Simulation summary

When a H interstitial defect (Hᵢ) in AlInP₂ (P-4m2) is calculated with DFT (r2SCAN), the QTAIM charge of the H atom with the defect in the +1 charge state is -0.57 e and the QTAIM charge of the H atom with the defect in the -1 charge state is -0.78 e.